Computed values

Ba4Nd4Zn3PtO15 (P63mc) was studied in r²SCAN, where its electron mass m* in the basal (ab) plane equals 5.4 m_e and its electron m* (∥ c) equals 6.9 m_e. Within r2SCAN+rVV10, Tl2CuS6 (C2/c) is found to have an ω_p of 0.84 eV, a Fermi velocity v_F (rms) of 1.66 ×10⁵ m/s, a resistivity–mean free path product (ρλ) of 124 ×10⁻¹⁶ Ω m², a minimum plasma frequency of 0.67 eV, a highest plasma frequency ω_p in any direction of 1.06 eV and a figure of merit ρλ along the optimal transport axis of 82.3 ×10⁻¹⁶ Ω m².